First-principles data

Compound & Space group & Method & Calculated band-gap energy [eV] \\
\hline
V4WS8 & P63/mmc & hybrid DFT (HSE06) & 0.34 \\
ordered Y$_{4}$Sn$_{2.5}$Ge$_{0.5}$ & #82 & hybrid DFT (HSE06) & 0.00 \\